First-principles data

At the rev-vdW-DF2 level, the elementary step AlHI* + * → AlI* + H* on θ-CuAl2(001) with Al termination (remark: this method missed its lab check) shows an activation barrier from the adsorbed reactant of 0.54 eV.

At the PBE0-D3(BJ)//ωB97X-D3(BJ) level, the reactant complex of the gas-phase abstraction Ru(EtCp)(dmpd) + CH3 → Ru(CH3C(CH2)CHC(CH2)CH2)(EtCp) + CH4 (doublet; dmpd: 2,4-dimethylpentadienyl) (remark: not checked against measurements) shows an enthalpy at 298 K relative to the separated reactants of -17.9 kJ/mol.

At the HSE06 on r²SCAN geometries level, an H atom (of a hydroxyl; nearest O at 0.998 and 1.64 Å; its O has Zn at 2.09 Å (which has 4 O), In at 2.19 Å (6 O), In at 2.20 Å (6 O)) at interstitial H (charge +1; as a hydroxyl; nearest metals In at 2.6 Å, Zn at 2.7 Å, In at 2.7 Å, In at 2.7 Å and In at 2.8 Å) in amorphous In-Ga-Zn oxide (In:Ga:Zn = 2:1:2) (remark: such values missed their lab check, which had only other elements; a learned potential made the glass) shows a quadrupole coupling C_Q of ²H of 0.193 MHz and a field-gradient asymmetry η of 0.07.

According to r²SCAN+rVV10, a C atom (bonded to 2 H, N and C) of intact adsorbed BuNH2 on hydroxylated m-HfO2(-111) slab with 2.3 singly coordinated and 2.3 bridge-bonded OH groups per nm² of surface (coverage 0.76 per nm²) has a shortest bond length C-H of 1.09 Å, a longest bond length C-H of 1.10 Å, a bond length C-N of 1.48 Å, a bond length C-C of 1.52 Å and a height above the adsorbate-free surface's top heavy atom of 1.5 Å.

According to r²SCAN, the Va_{Ga}-Ge_{Ga} complex in zinc-blende gallium monophosphide (in the lowest form on its migration path) (remark: not checked against measurements) has a relaxation volume (charge -2, Fermi level at the valence band top) of -12.9 Å³ and a relaxation volume (charge -2, Fermi level at the conduction band bottom) of -6.7 Å³.

According to BEEF-vdW on rev-vdW-DF2 geometries, an ordered monolayer of the phosphonic acid C12H27O3P (R-PO(OH)2 → RPO3* + H2, R = dodecyl) on bare Cu(100) substrate (5.26 molecules per nm², 2 per cell) (remark: this kind of calculation missed its lab check; such changes were mostly too negative) has a change in work function on coating of 0.57 eV.

At the r²SCAN with semicore states level, a Ga atom (bonded to 4 O at 1.83 to 1.86 Å) in a-InGaZnO (In:Ga:Zn = 4:1:1) (defect-free, quenched sample 1) (remark: such values missed their lab check; a learned potential made the glass; the sign means little, as η is near 1) shows a quadrupole coupling C_Q of ⁷¹Ga of -9.2 MHz.

According to optB88-vdW//rev-vdW-DF2, cyclo[CH(SiH3)CHCHCHCH] adsorbed on Si-terminated CoSi2(111) (remark: the same calculation in rev-vdW-DF2 missed its lab check) has an adsorption energy (negative if bound) of -0.81 eV and a formation energy (against SiH4(g), CH4(g) and H2(g)) of 5.16 eV.

At the PBE0-D3(BJ)//ωB97X-D3(BJ) level, the gas-phase dissociative ionization e⁻ + AsH2(OEt) → AsH(OEt)⁺ + H + 2 e⁻ (remark: not checked against measurements) shows a thermochemical threshold energy at 0 K of 10.71 eV.

According to HSE, H at an interstitial site in a-In2O3 (remark: a learned potential made the glass; the activation energy is too high, to judge by measurements) has a standard deviation over samples of the long-range migration barrier from the deepest site (charge +1) of 0.08 eV.

At the PBEsol + Boltzmann transport with a constant mean free path level, MoAl12 in Im-3 (r2SCAN structure) (remark: the same calculation in r2SCAN missed its lab check) shows an ordinary weak-field Hall coefficient at 295 K (negative if electron-like) of -4.88 ×10⁻¹⁰ m³/C.

According to rev-vdW-DF2//PBE0-D3(BJ), the gas-phase reaction SiF2(CH3)2 → SiF2CH3 + CH3 has a reaction enthalpy at 298 K of 387.1 kJ/mol.